orthorhombic Tl$_{2}$TeS$_{3}$ (Pnma); r²SCAN+rVV10; average electron effective mass 0.55 m_0